When CaPdZn11 [C2/m] is calculated with r2SCAN meta-GGA, the calculated band-gap energy is 0.0 eV.

When KEu2I5 [P21/c] is calculated with HSE06 hybrid DFT, the calculated band-gap energy is 3.5 eV.

We ran HSE06 hybrid DFT on orthorhombic GeTe and found that its calculated band-gap energy is 0.6 eV. Experimentally, GeTe (amorphous) has an optical gap of 0.7 eV (298 K, Tauc gap).

We ran HSE06 hybrid DFT on Ba2HgSbP [P21/m] and found that its calculated band-gap energy is 0.7 eV.

When Na3MnCl6 [P21/c] is calculated with HSE06 hybrid DFT, the calculated band-gap energy is 1.9 eV.

We ran HSE06 hybrid DFT on CsIrV2O8 [P-3] and found that its calculated band-gap energy is 0.5 eV.

When C12H16AuNS [P-1] is calculated with r2SCAN+rVV10, the calculated band-gap energy is 2.8 eV.

We ran HSE06 hybrid DFT on CsAsOF4 [P21/c] and found that its calculated band-gap energy is 6.4 eV.

We ran HSE06 hybrid DFT on Y3InS6 [Pnnm] and found that its calculated band-gap energy is 1.9 eV.

We ran HSE06 hybrid DFT on NaPbRhF6 [P42nm] and found that its calculated band-gap energy is 4.0 eV.

When Hg7P4Br6 [P21/c] is calculated with HSE06 hybrid DFT, the calculated band-gap energy is 2.4 eV.

We ran HSE06 hybrid DFT on HgHfCl6 [R-3] and found that its calculated band-gap energy is 3.4 eV.

When Rb3NaMn2O8 [P-3m1] is calculated with HSE06 hybrid DFT, the calculated band-gap energy is 1.8 eV.

We ran HSE06 hybrid DFT on PtIr2(NH3)10Cl10 [C2/m] and found that its calculated band-gap energy is 1.9 eV.

When Ba6PN2F3 [C2/m] is calculated with HSE06 hybrid DFT, the calculated band-gap energy is 1.9 eV.

When Li4FeO4 [P-1] is calculated with HSE06 hybrid DFT, the calculated band-gap energy is 1.8 eV.

When CH4MoN2O4 [P2/c] is calculated with HSE06 hybrid DFT, the calculated band-gap energy is 4.2 eV.

We ran r2SCAN+rVV10 on RbAc2CuS4 [Cmcm] and found that its calculated band-gap energy is 1.4 eV.

When Mn2Pd3Pt7 [Fmmm] is calculated with r2SCAN meta-GGA, the calculated band-gap energy is 0.0 eV.

We ran r2SCAN meta-GGA on Heusler Ru2TaGa [Fm-3m] and found that its calculated band-gap energy is 0.0 eV.

We ran r2SCAN+rVV10 on Gd4Te3Se4 [C2/m] and found that its calculated band-gap energy is 1.7 eV.

When KInH [R-3m] is calculated with r2SCAN+rVV10, the calculated band-gap energy is 0.0 eV.

We ran HSE06 hybrid DFT on Rb4CoO4 [P-1] and found that its calculated band-gap energy is 3.3 eV.

We ran r2SCAN meta-GGA on Ba2YbTaO6 [I4/m] and found that its calculated band-gap energy is 0.9 eV.

When 2H-VTe2 is calculated with HSE06 hybrid DFT, the calculated band-gap energy is 0.0 eV.

We ran HSE06 hybrid DFT on AgBiSF2 [Cmcm] and found that its calculated band-gap energy is 3.2 eV.

We ran HSE06 hybrid DFT on K2AgVCl6 [I4/m] and found that its calculated band-gap energy is 2.9 eV.

When gamma-Na2MoO4 is calculated with HSE06 hybrid DFT, the calculated band-gap energy is 5.7 eV. As measured, Na2MoO4 (Fd-3m) has an optical gap of 4.57 eV (absorption edge from [F(R)hv]^2 plot, UV-Vis diffuse reflectance).

When C8H11N3O6S [P-1] is calculated with r2SCAN+rVV10, the calculated band-gap energy is 3.4 eV.

We ran r2SCAN meta-GGA on La2Pd4Ga3Al [P-4m2] and found that its calculated band-gap energy is 0.0 eV.

We ran HSE06 hybrid DFT on Li2Mn3AlO8 [C2/m] and found that its calculated band-gap energy is 2.3 eV.

When CaAc2Si2 [P4/mbm] is calculated with r2SCAN meta-GGA, the calculated band-gap energy is 0.0 eV.